Computed values

N at the Cu(111)/α-quartz SiO2(0001) coincidence interface with O-terminated SiO2, A = 0.66 nm² per solute, coincidence lattice of 4:1 surface meshes, azimuthal rotation 0°, SiO2 strained by 2.8% and 2.8%; r2SCAN (remark: this method missed its lab check; an idealized interface, with no sites tried inside the SiO2; the conductor would break within itself first; the bare oxygen-rich face may have a lower form); Rice-Wang change in the work of separation per solute atom (negative if embrittling) (solute on the Cu fracture surface) -0.98 eV; change in the work of separation per area (solute on the Cu fracture surface) -0.24 J/m²
oxygen interstitial in a-InGaZnO4, where the defect of charge 0 is a peroxide species, first O coordinated to Ga at 1.88 Å and Zn at 2.07 Å, second to Zn at 2.00 and 2.22 Å; DD-PBE0 (remark: a learned potential made the glass; not checked against measurements, and a related check on crystals missed; one site in one model; includes a lasting rearrangement of the glass); transition level below conduction band (0/-2) 1.47 eV; transition level above valence band (0/-2) 2.06 eV
reactant complex of the gas-phase protolysis Cu(iPr-amd) + HI → CuI + HiPr-amd, singlet; HiPr-amd: N,N'-diisopropylacetamidine, iPr-amd: N,N'-diisopropylacetamidinate; ωB97X-D3(BJ); entropy at 298 K and 1 bar relative to the separated reactants -146.8 J/(mol K); Cu-H distance (additional bond between the two reactants) 1.51 Å; Cu-H Mayer bond order (additional bond between the two reactants) 0.49; total Hirshfeld charge on the first reactant's atoms 0.10 e
amorphous SiO2 with a surface OH density of 4.1 nm⁻², band of the antisymmetric C-H stretch of CH3 bonded to N (the higher in wavenumber of 2 such; 4 modes per cell) at the reacting site before the step O-H* + O-Hf(C5H5)(NMe2)2* → (O)2Hf(C5H5)(NMe2)* + HNMe2 (earlier: HfCp(NMe2)3 binds at O-H and loses NMe2 as HNMe2), 1.5 nm² surface cell; PBEsol (remark: one small patch, and a learned potential made the glass); mean length of the stretching bonds 1.105 Å
nonpolar orthorhombic Pbcn polymorph of HfO2 at an La cation fraction of 6.25% and a compensating O-vacancy site fraction of 1.56%, unstressed, disorder represented by a single Hf30La2O63 quasirandom cell; r2SCAN+rVV10 (remark: not checked against measurements); energy relative to the polar Pca21 phase 76.9 meV per formula unit
gaseous InF3(OMe2), name: (dimethyl ether)trifluoroindium; ωB97M-V//ωB97X-D3(BJ); In 5s share of the extra electron's orbital in the fragmented anion 49 %; In 5p share of the extra electron's orbital in the fragmented anion 23 %; F 2p share of the extra electron's orbital in the fragmented anion 22 %; share of the extra electron's orbital in the fragmented anion that lies outside the free atoms' occupied shells 5 %; root-mean-square radius of the extra electron's orbital in the fragmented anion 1.8 Å
the gas-phase dissociative ionization e⁻ + TiCl4 → TiCl3 + Cl⁺ + 2 e⁻; CCSD(T)//ωB97X-D3(BJ) (remark: not checked against measurements; some of this molecule's thresholds have a large triples correction); thermochemical threshold energy at 0 K 16.86 eV
NiSi2 (space group Fm-3m, #225), cleavage fracture on (110) planes, CaF2-type, interlayer spacing of 1.90 Å at the cleavage plane, mixed Ni–Si termination on both faces; r2SCAN; rigid separation energy (at a rigid opening of 1.4 Å) 2.230 J/m²; rigid separation energy (at a rigid opening of 1.9 Å) 2.481 J/m²; rigid separation energy (at a rigid opening of 2.6 Å) 2.643 J/m²; rigid separation energy (at a rigid opening of 3.6 Å) 2.725 J/m²; rigid separation energy (rigidly separated, far apart) 2.758 J/m²
wurtzite GaN alloyed with Sc at 50% of the cation sites, (0001) growth plane, -3% biaxial strain, disorder represented by a single quasi-random Ga24Sc24N48 supercell; r2SCAN (remark: the same calculation in HSE06 missed its lab check); computed band gap (counting any defect levels) 3.4 eV
the reaction cyclo[C(CHCH3)CHCHCHCH]* + O* → cyclo[C(CHCH2)CHCHCHCH]* + OH* on Ir(111); harmonic transition-state theory on optB88-vdW//rev-vdW-DF2 (remark: the same calculation in rev-vdW-DF2 missed its lab check on barriers; a lower path, on which other bonds change too, may exist); log10 of the forward rate constant in s⁻¹ (200 °C, per site at unit coverages) -2.4; log10 of the forward rate constant in s⁻¹ (300 °C, per site at unit coverages) 0.4; log10 of the forward rate constant in s⁻¹ (400 °C, per site at unit coverages) 2.3; log10 of the backward rate constant in s⁻¹ (300 °C, per site at unit coverages) 2.4
monoclinic HfO2 (space group P21/c), Si on Hf's site next to interstitial O, charge 0, at a 4-fold site of O, C1 symmetry, local vibrational mode: the 2nd highest of 2, mainly a stretch of O-Si; r2SCAN (remark: its lab check passed, but had no case like this; may lie within the host's longitudinal optical band); isotope shift of the harmonic wavenumber (³⁰Si in place of ²⁸Si at the defect's Si) -4.5 cm-1
gas-phase ion-pair formation e⁻ + Fe(C4H6)(CO) → Fe(CO)⁻ + 1,3-C4H6⁺ + e⁻, ligand: butadiene; PBE0-D3(BJ)//ωB97X-D3(BJ) (remark: not checked against measurements); thermochemical threshold energy at 0 K 10.11 eV
reaction HMe-amd* → Me-amd* + H* on Si-terminated MnP-type RhSi(011) (axes b < a < c), HMe-amd: N,N'-dimethylacetamidine, Me-amd: N,N'-dimethylacetamidinate; harmonic transition-state theory on RPBE//rev-vdW-DF2; log10 of the forward rate constant in s⁻¹ (200 °C) 3.7; log10 of the forward rate constant in s⁻¹ (300 °C) 5.2; log10 of the forward rate constant in s⁻¹ (400 °C) 6.2; log10 of the backward rate constant in s⁻¹ (300 °C, per site at unit coverages) 4.6; log10 of the reaction probability per collision from the gas (300 °C) -4.0
gaseous ZrCl2(NH2)2⁺, doublet, cation of: diamidodichlorozirconium; ωB97X-D3(BJ); zero-point energy 1.411 eV
atomic F adsorbed on fluorinated MgO(111), with 13.1 bridging F per nm², adsorbate density 1.09 nm^-2; r2SCAN+rVV10 (remark: the gap nearly closes, so it's sensitive to the cell and method; a bond of the surface opens); shortest bond from adsorbate F to surface Mg 1.77 Å
Hf–N bond cleavage in Hf(OH)3-NH2 (a cluster model of the oxidized hafnium nitride surface) by F⁻ in aqueous solution, 3 additional explicit water molecules, 1 M etchant, pathway in which the metal first binds the incoming group; ωB97M-V/SMD//B3LYP-D4 (remark: this method missed its lab check; the metal has fewer neighbors than in many solids, so may react far more easily than its film; the metal may hold too few waters; ωB97M-V's barriers on metals are below measured ones); Gibbs energy barrier at 25 °C (largest rise from the reactants or any minimum reached first) 45.9 kJ/mol; log10 of the Eyring rate per bond in s⁻¹ (25 °C, 1 mol/L of etchant) 4.8
gaseous BF2I⁻, doublet, anion of: difluoroiodoborane; ωB97X-D3(BJ); harmonic wavenumber (mode 1 of 6 in ascending order) 162 cm-1; harmonic wavenumber (mode 2 of 6 in ascending order) 197 cm-1; harmonic wavenumber (mode 3 of 6 in ascending order) 466 cm-1; harmonic wavenumber (mode 4 of 6 in ascending order) 511 cm-1; harmonic wavenumber (mode 5 of 6 in ascending order) 1002 cm-1; harmonic wavenumber (mode 6 of 6 in ascending order) 1152 cm-1
Σ9 (221)[1-10] symmetric tilt grain boundary in diamond-cubic C; r2SCAN (remark: not checked against measurements); grain boundary energy 1.298 J/m²; excess volume per area 0.07 Å
4H-SiC (space group P63mc, #186), complex of a substitutional N impurity at the C site and a H interstitial, 4H polytype, charge +1, spin 1/2, on the quasi-cubic site of C, about Cs symmetry, nucleus: Si with 4 C at 1.88 to 1.90 Å, 3.94 Å from the atom with the most spin, mean of 2 alike; DD-PBE0 on HSE06 geometries (remark: this charge is never the stable one); net spin on the atom (in its Voronoi cell) 0.021 electrons
gas-phase dissociative ionization e⁻ + AsHMe2 → AsMe2⁺ + H + 2 e⁻; B2GP-PLYP-D3(BJ)//ωB97X-D3(BJ) (remark: not checked against measurements); thermochemical threshold energy at 0 K 10.80 eV
slab of Si(111) in which every first-layer atom is bonded to one CH3, etch step (*Si)3Si(CH3) + H2O(g) + H2O(g) → (*Si)3Si(OH) + CH4(g) + H2O(g) (H2O replacing CH3, with a second H2O as the proton's relay), cell area 1.15 nm²; r2SCAN+rVV10; Si-O distance at the transition state (a bond that the reaction forms) 1.85 Å; O-H distance at the transition state (a bond that the reaction forms) 1.25 Å; C-H distance at the transition state (a bond that the reaction forms) 1.48 Å; O-H distance at the transition state (a bond that the reaction breaks, shorter of two) 1.15 Å; O-H distance at the transition state (a bond that the reaction breaks, longer of two) 1.15 Å; Si-C distance at the transition state (a bond that the reaction breaks) 2.33 Å
substitutional Al on an Zn site with added H near the amorphous Al2O3/amorphous InGaZn4O7 interface, within non-crystalline InGaZn4O7, 2.3 Å from interface no. 1; HSE06 (remark: one site in one model); net spin moment (charge state +2) 0.00 μB
R3m phase of InGaZnO4 with calcium impurities occupying 6.25% of the zinc lattice sites (7.7×10²⁰ per cm³), crystalline, Ga and Zn in distinct layers, ordered neutral dopants, lattice constants fixed at pristine r2SCAN values, SOC neglected; r2SCAN (remark: not checked against measurements); dopant scattering potential for electrons (rms matrix element times cell volume, between states 0.60 Å⁻¹ apart and 1.09 eV from the band edge) 27 eV Å³
the reaction CCHCHCHCH(C)O* + O* → CCHCCHCH(C)O* + OH* on Ru(10-15); RPBE//rev-vdW-DF2 (remark: a much lower path may exist); activation barrier from the separately adsorbed reactants 2.22 eV